First-principles data

According to DFT (r2SCAN), the (11-20) facet of KSbO3 [R-3] (8.2 Å thick film) (remark: doubtful: it includes the strain energy of another functional's geometry) has a specific surface energy of 0.77 J/m^2. At the HSE06@PBE level, a sheet of 2H-PbI2 [P-3m1] (1 layer) shows an electron affinity (EA) of 3.52 eV. According to PBE+D3(BJ), a 2D form of tolbachite (CuCl2) (1L) has a largest local spin magnetic moment μ_spin of 0.511 μB. According to DFT-PBEsol, the (0001) facet of hcp Al (9.4 Å thick film) (remark: doubtful) has a N(E) within ~0.2 eV of E_F of 0.519 states/eV per atom.